trigonal AgCu3Al6 in P3m1; SevenNet-0 (machine-learned potential); K0 98 GPa